Simulation summary

compound; symmetry; functional; remark; result
Ti6AuSn; Pm-3; r2SCAN; -; "field gradient Vzz (Ti) -2.60 ×10²¹ V/m²; field gradient's asymmetry (Ti) 0.83; quadrupole coupling size (Ti) 15.5 MHz; highest NQR line (Ti) 3.08 MHz; field gradient Vzz (Sn) -0.32 ×10²¹ V/m²; field gradient's asymmetry (Sn) 0.55"
KHS3; P21, #4; r2SCAN; -; distance to the next valence band 0.11 eV
attakolite (CaMnAl4SiO3(PO4)3(OH)5); -; r²SCAN+U; -; "electron density of states mass 0.80 m_e; effective density of conduction states at 300 K 1.8e+19 per cm³; distance to the next conduction band of its spin 0.04 eV; hole density of states mass 17 m_e; effective density of valence states at 300 K 1.7e+21 per cm³; distance to the next valence band of its spin 0.61 eV"
U4Pt11Ga20; C2/m; r2SCAN; -; magnetic moment 0.00 μB/atom
Pd3Pt2Ag; P4/mmm, #123; r2SCAN; metallic, and in good metals electrons carry most of the heat; "bulk over shear modulus 3.34; longitudinal sound speed 4.24 km/s; transverse sound speed 1.96 km/s; mean sound speed 2.21 km/s; Debye temperature 265 K; minimum lattice thermal conductivity 0.73 W/(m K)"
Tl2MnPuCl8; P-1; r²SCAN+U; -; "field gradient Vzz (Tl) 5.07 ×10²¹ V/m²; field gradient's asymmetry (Tl) 0.81; field gradient Vzz (Mn) -6.06 ×10²¹ V/m²; field gradient's asymmetry (Mn) 0.38; quadrupole coupling size (Mn) 48.4 MHz; highest NQR line (Mn) 14.1 MHz"
YAgMo2O8; P-1; r²SCAN shifted to the HSE06 gap; -; "onset of direct absorption at 1 per μm 3.39 eV; calculated onset above band gap 0.30 eV; onset of direct absorption at 10 per μm 3.80 eV; direct absorption at 589 nm 0.00 per μm; efficiency of an ideal solar cell 0.5 μm thick by direct absorption 1.5 %"
CuZnTe2; R3m, #160; r²SCAN+rVV10; -; calculated band gap 0.00 eV
Mn2Ni9Bi; P4/mmm, #123; r2SCAN; -; formation energy -0.05 eV/atom
Ni4IrCu; C2/m, #12; r2SCAN; -; "sizes of spin moments (with spin-orbit coupling, Ir) 0.58 μB; net spin moment (with spin-orbit coupling) 3.14 μB per formula unit"
SrTmSi4N7; P63mc, #186; r2SCAN; -; electron effective mass 0.50 m_e
LaMnInSe3; Cmcm, #63; r²SCAN+rVV10; -; volume 28.9 Å³/atom
Ce2U3O10; P-1, #2; r²SCAN+U; -; magnetic moment 0.40 μB/atom
Na2PmBiS4; P2/m; r²SCAN shifted to the HSE06 gap; -; "refractive index at long wavelengths 2.54; electronic permittivity 6.46; refractive index at 589 nm 2.75; birefringence at long wavelengths 0.188; birefringence at 589 nm 0.257; Abbe number 9.4"
BaCa2Au2; Cmc21, #36; r2SCAN; -; "states at the Fermi level per eV per atom of its element (Ba 5d) 0.90; states at the Fermi level per eV per atom of its element (Ca 3d) 0.46; states at the Fermi level per eV per atom of its element (Au 5d) 0.031"
Po3Br; P-1, #2; r²SCAN+rVV10; -; "mean Bader charge (Po) 0.21 e; mean Bader charge (Br) -0.62 e"